Crystal  Space group  Method  Cell volume per atom [Å³ per atom]
Zr$_2$N  #141  LAK  16.9
Ca$_2$CdIn  #123  r²SCAN-L  28.0